Calculated properties

With LDA on r2SCAN+rVV10 geometries, we obtain for a free-standing (001) film of 6 cation layers cut from non-polar orthorhombic (Pbcn) ZrO2 (indexed on a 5.0 × 5.6 × 5.2 Å cell, with 1 H2O taken up on each face per 28 Å² cell) (remark: the same calculation in r2SCAN+rVV10 missed its lab check; the Pbcn crystal isn't quite a minimum; it may have no barrier to the lower form; rough, as the bare film leaves this phase; only metastable) a ΔE per adsorbed H2O with respect to the clean film (negative when adsorption is favored) of -1.470 eV. Calculations on a Pca2_1 HfO2 (001) slab in vacuum (6 cation layers) (polar axis [001], 26 Å² surface cell with 1 × (N substituted for O on the P+ surface, H⁺ adsorbed on the P− surface)) with r2SCAN on r2SCAN+rVV10 geometries (remark: not checked against measurements; rough, as the bare film leaves this phase) yield a ΔE per added surface charge pair vs. the bare slab (NH3 consumed, H2O released, ΔE < 0 is favorable) of 3.154 eV. Calculations on a vacuum-separated Hf0.5Zr0.5O2 (100) slab containing 8 cation planes and constructed from the tetragonal structure (space group P42/nmc) (indexed with a = 3.6 Å, b = 3.6 Å, c = 5.2 Å, Hf and Zr on alternating planes, each surface with 3 NH in place of O per 37 Å²) with r2SCAN+rVV10 (remark: not checked against measurements; it may have no barrier to the lower form; rough, as the bare film leaves this phase; only metastable) yield a ΔE_rxn of the bare slab with NH3, evolving H2O, per O exchanged for NH (negative if exothermic) of 1.109 eV.